KLu₂Au₃ (P4/mmm, #123) / DFT (r2SCAN) / E_f: -0.69 eV atom⁻¹
Fe3GaN (R-3m) / DFT (r2SCAN) / E_f: -0.09 eV atom⁻¹
Zr₃Sn (Cmcm, #63) / DFT (r2SCAN) / E_f: -0.39 eV atom⁻¹
ScTaP₂ (P6₃/mmc, #194) / DFT (r2SCAN) / E_f: -1.22 eV atom⁻¹